optB86b-vdW predicts that a sheet of CrOCl has a largest atomic spin magnetic moment of 2.865 μB.
PBEsol gives TaP (space group P63/mmc) a frequency of the lowest Γ-point optical mode (negative values denote imaginary frequencies) of 148.8 1/cm.
PBEsol predicts that orthorhombic AlInN4Sc2 (space group Pmmm) (pressurized to 10 GPa) (remark: without LO-TO splitting) has a highest-frequency Γ mode without LO–TO splitting of 685 1/cm.
PBEsol gives tetragonal FeMnNiPt (space group P4mm) ((110) biaxial strain, ε = -0.8%) a magnetic moment of 1.83 Bohr magnetons per atom.
revTPSS predicts that PdPt2Ni (space group Pmmm) has a magnetic moment of 0.44 Bohr magnetons per atom.
rev-vdW-DF2 gives trigonal Ge2Sc2Te5 (space group P3m1) a crystal density of 5.636 g cm⁻³ and an average nearest-neighbor distance ⟨d_NN⟩ of 2.843 Å.
PBEsol gives tetragonal CoCuTi2 (space group P4mm) a free-carrier plasma energy in the c direction of 3.472 eV, a directionally averaged resistivity–mean free path product of 11.13 10⁻¹⁶ Ω m², an in-plane ρλ product of 11.69 10⁻¹⁶ Ω m² and a c-axis resistivity scaling figure of merit (ρ_0λ) of 10.18 10⁻¹⁶ Ω m².
PET-OMAD-S (machine-learned potential) gives trigonal CdTe2Zn (space group P3m1) ((0001) biaxial strain, ε = +1.5%) (remark: without LO-TO splitting) a highest-frequency Γ mode without LO–TO splitting of 172 1/cm.
LDA gives a sheet of InTe (on the lattice of InSe) a frequency of the lowest Γ-point optical mode (negative values denote imaginary frequencies) of 30.69 1/cm.
PBE gives monoclinic Co2Si2TiV (space group P21/m) ((001)-plane biaxial strain: +2%, cell clamped out of plane) (remark: doubtful: the average over energy may be far from the value at the Fermi level itself, and can even change the other way) an electronic DOS in a window of about ±0.4 eV centered on the Fermi energy of 0.758 states/eV per atom.
r2SCAN predicts that rhombohedral AlGaSb2 (space group R3m) has a single-crystal elastic constant C13 of 26.89 GPa, a single-crystal elastic constant C33 of 110.7 GPa, a single-crystal elastic constant C44 of 28.49 GPa, a Poisson's ratio from the Hill-averaged bulk and shear moduli of 0.251, an empirical Vickers hardness estimate of 4.926 GPa and a longitudinal acoustic velocity (polycrystalline average) of 4.506 km s⁻¹. As measured, Al0.5Ga0.5Sb (alloy, F-43m) has a Knoop hardness of 3.29 GPa (polycrystal).
SevenNet-l3i5 (machine-learned potential) gives tetragonal NbS5Ta (space group I4mm) (remark: doubtful: it relaxed to a cell whose proportions differ from the given one's by over 8%) a mean atomic volume of 35.2 Å³ per atom.
MACE-MPA-0 (machine-learned potential) predicts that hexagonal CMoN2Nb2 (space group P-6m2) (remark: without LO-TO splitting) has a highest-frequency Γ mode without LO–TO splitting of 602 1/cm.
GW (G0W0 from PBE) gives 4H-SiC (space group P63mc) (+0.5% biaxial strain in the (0001) plane) a calculated band-gap energy of 3.08 eV. When unstrained SiC (4H, P63mc) is measured, the band gap is 3.23 eV (300 K).
LDA gives orthorhombic CoPW (space group Pnma) a mean atomic volume of 11.7 Å³ per atom.
PBEsol gives monoclinic HTaV (space group Cm) ((001)-plane biaxial strain: +1.5%, cell clamped out of plane) a calculated band-gap energy of 0.00 eV.
PET-OMat-S (machine-learned potential) gives tetragonal CNNbZr (space group P4/mmm) ((001) biaxial strain, ε = +1%) a mean atomic volume of 12.1 Å³ per atom.
LDA+SOC predicts that 1T-hafnium(IV) selenide (space group P-3m1) (remark: doubtful: it includes the strain energy of another functional's geometry) has a formation enthalpy of -1.31 eV atom⁻¹.
PBEsol predicts that rhombohedral In2N4ScY (space group R-3m) (-1.5% [11-20] uniaxial strain) has a calculated band-gap energy of 1.81 eV.
PBE predicts that monoclinic N3Sc2Y (space group C2/m) has a mean atomic volume of 12.6 Å³ per atom.
B3LYP gives orthorhombic Al3As2P (space group Imm2) (pressurized to 1.5 GPa) a calculated band-gap energy of 2.93 eV.
revTPSS predicts that rhombohedral F6LiPt (space group R-3) has an electronic DOS in a window of about ±0.2 eV centered on the Fermi energy of 0.988 states/eV per atom.
MACE-MPA-0 (machine-learned potential) gives tetragonal STe2Zn3 (space group I-4m2) a compression modulus of 48 GPa.
HSE06@PBE predicts that InAlO3 (space group Cc) has a calculated minimum vertical band gap of 3.960 eV.